Calculated properties

Q: What does r2SCAN give for BaAu5Ga2 (Pnma)?
A: The states at Fermi level with spin-orbit coupling is 0.32 per eV per atom.

Task: estimate the r2SCAN result for SrLaAu (Cmcm).
Answer: states at Fermi level with spin-orbit coupling 0.91 per eV per atom

Q: What does r2SCAN+rVV10 give for Tl2Po5 (C2/m)?
A: The states at Fermi level with spin-orbit coupling is 0.40 per eV per atom.

Task: estimate the r2SCAN+rVV10 result for SnGe5Te7 (Cmc2_1).
Answer: states at Fermi level with spin-orbit coupling 0.50 per eV per atom